According to PBEsol on HSE06 geometries, interstitial H (charge +1; 0.9 Å into the amorphous InGa3Zn2O8 from the interface; nearest its centre are H at 0.0 Å, O at 1.0 Å and O at 1.6 Å) in a stack of amorphous HfO2 on amorphous InGa3Zn2O8 (remark: atoms' shifts narrowly missed their lab check; one small model of the interface) has a defect-induced initial-state ΔE_B(O 1s) for one atom at a distance of 3.3 Å from the defect center of 0.24 eV, a defect-induced initial-state ΔE_B(Zn 2p) for one atom at a distance of 3.4 Å from the defect center of 0.16 eV, a defect-induced O 1s core-level binding energy shift (initial-state approximation, single atom at 3.6 Å from the defect centre, lower-valued of 2 groups there) of 0.10 eV and an initial-state O 1s BE shift due to the defect for the atom with the higher of 2 distinct values 3.6 Å from its center of 0.24 eV. At the PBEsol on HSE06 geometries level, interstitial H (charge +1; 0.5 Å into the amorphous Al2O3 from the interface; nearest its centre are H at 0.0 Å, O at 1.0 Å and O at 2.3 Å) in a stack of a-Al2O3 on (-201)-oriented β-Ga2O3 (remark: atoms' shifts narrowly missed their lab check; one small model of the interface; the glass has partly ordered) shows a defect-induced initial-state ΔE_B(O 1s) for one atom at a distance of 3.2 Å from the defect center of 0.26 eV, a defect-induced initial-state ΔE_B(O 1s) for one atom at a distance of 3.3 Å from the defect center of 0.35 eV, a defect-induced initial-state ΔE_B(Ga 2p) for one atom at a distance of 3.3 Å from the defect center of 0.35 eV and a defect-induced initial-state ΔE_B(O 1s) for one atom at a distance of 3.4 Å from the defect center of 0.50 eV. According to PBEsol on HSE06 geometries, an O vacancy (charge 0; 6.2 Å into the amorphous SiO2 from the interface; nearest its centre are Si at 1.3 Å, Si at 1.4 Å and O at 2.2 Å) in a stack of monoclinic HfO2(001) on amorphous SiO2 (remark: atoms' shifts narrowly missed their lab check; one small model of the interface) has a defect-induced O 1s core-level binding energy shift (initial-state approximation, single atom at 2.6 Å from the defect centre, lower-valued of 2 groups there) of -0.16 eV, an initial-state O 1s BE shift due to the defect for the atom with the higher of 2 distinct values 2.6 Å from its center of -0.10 eV, a defect-induced initial-state ΔE_B(O 1s) for one atom at a distance of 3.1 Å from the defect center of 0.00 eV, a defect-induced Si 2p core-level binding energy shift (initial-state approximation, single atom at 3.2 Å from the defect centre, lower-valued of 2 groups there) of -0.13 eV, an initial-state Si 2p BE shift due to the defect for the atom with the higher of 2 distinct values 3.2 Å from its center of -0.03 eV and a defect-induced initial-state ΔE_B(Si 2p) for one atom at a distance of 3.5 Å from the defect center of 0.00 eV. According to PBEsol on HSE06 geometries, interstitial H (charge +1; 2.3 Å into the amorphous SiO2 from the interface; nearest its centre are H at 0.0 Å, O at 1.0 Å and O at 2.0 Å) in a stack of a-Al2O3-coated a-SiO2 (remark: atoms' shifts narrowly missed their lab check; one small model of the interface; includes a wider rearrangement of the stack) has a defect-induced O 1s core-level binding energy shift (initial-state approximation, single atom at 2.8 Å from the defect centre, lower-valued of 2 groups there) of 0.39 eV, an initial-state O 1s BE shift due to the defect for the atom with the higher of 2 distinct values 2.8 Å from its center of 0.57 eV, a defect-induced O 1s core-level binding energy shift (initial-state approximation, single atom at 2.9 Å from the defect centre, lower-valued of 2 groups there) of 0.42 eV, an initial-state O 1s BE shift due to the defect for the atom with the higher of 2 distinct values 2.9 Å from its center of 0.70 eV, a defect-induced initial-state ΔE_B(Si 2p) for one atom at a distance of 3.0 Å from the defect center of 0.81 eV and a defect-induced initial-state ΔE_B(O 1s) for one atom at a distance of 3.2 Å from the defect center of 0.52 eV. At the PBEsol on HSE06 geometries level, an O vacancy with added F (charge +1; 2.8 Å into the amorphous In3GaZn2O8 from the interface; nearest its centre are F at 0.0 Å, In at 2.1 Å and Ga at 2.2 Å) in a stack of amorphous HfO2 on amorphous In3GaZn2O8 (remark: atoms' shifts narrowly missed their lab check; one small model of the interface) shows a defect-induced initial-state ΔE_B(O 1s) for one atom at a distance of 2.7 Å from the defect center of 0.45 eV, a defect-induced initial-state ΔE_B(O 1s) for one atom at a distance of 2.8 Å from the defect center of 0.24 eV, a mean initial-state O 1s core-level shift (CLS) in binding energy due to the defect for 2 atoms at 2.9 Å from its centre (lower in value of 2 inequivalent sets there) of 0.24 eV, an initial-state O 1s BE shift due to the defect for the atom with the higher of 2 distinct values 2.9 Å from its center of 0.30 eV, an initial-state contribution to the defect-induced O 1s binding-energy shift ΔE_B, averaged over 2 atoms at a distance of 3.1 Å from the defect center of 0.25 eV and a defect-induced initial-state ΔE_B(O 1s) for one atom at a distance of 3.4 Å from the defect center of 0.34 eV. At the PBEsol on HSE06 geometries level, a Si dangling bond (backed by three O) (charge +1; 5.7 Å into the amorphous SiO2 from the interface; nearest its centre are Si at 0.0 Å, O at 1.5 Å and O at 1.5 Å) in a stack of nitrided SiO2 on Si0.75Ge0.25(110) pseudomorphically strained to Si (remark: atoms' shifts narrowly missed their lab check; one small model of the interface) shows a defect-induced initial-state ΔE_B(O 1s) for one atom at a distance of 3.2 Å from the defect center of 0.79 eV, a defect-induced initial-state ΔE_B(O 1s) for one atom at a distance of 3.3 Å from the defect center of 0.70 eV, a defect-induced initial-state ΔE_B(O 1s) for one atom at a distance of 3.5 Å from the defect center of 0.88 eV, a defect-induced O 1s core-level binding energy shift (initial-state approximation, single atom at 3.6 Å from the defect centre, lower-valued of 2 groups there) of 0.67 eV, an initial-state O 1s BE shift due to the defect for the atom with the higher of 2 distinct values 3.6 Å from its center of 0.83 eV and an initial-state contribution to the defect-induced O 1s binding-energy shift ΔE_B, averaged over 3 atoms at a distance of 3.8 Å from the defect center of 0.76 eV. According to PBEsol on HSE06+D3(BJ) geometries, an O dangling bond (backed by two Hf) with F in place of the O (charge 0; 1.4 Å into the amorphous HfO2 from the interface; nearest its centre are F at 0.0 Å, Hf at 2.1 Å and Hf at 2.1 Å) in a stack of amorphous HfO2 on single-layer WSe2 (remark: atoms' shifts narrowly missed their lab check; one small model of the interface) has a defect-induced initial-state ΔE_B(O 1s) for one atom at a distance of 3.0 Å from the defect center of 0.04 eV, a defect-induced initial-state ΔE_B(Se 3d) for one atom at a distance of 3.1 Å from the defect center of -0.19 eV, a defect-induced initial-state ΔE_B(Hf 4f) for one atom at a distance of 3.6 Å from the defect center of -0.08 eV, a defect-induced initial-state ΔE_B(O 1s) for one atom at a distance of 3.9 Å from the defect center of -0.04 eV, a defect-induced initial-state ΔE_B(Se 3d) for one atom at a distance of 4.0 Å from the defect center of -0.05 eV and a defect-induced O 1s core-level binding energy shift (initial-state approximation, single atom at 4.0 Å from the defect centre, lower-valued of 2 groups there) of -0.06 eV.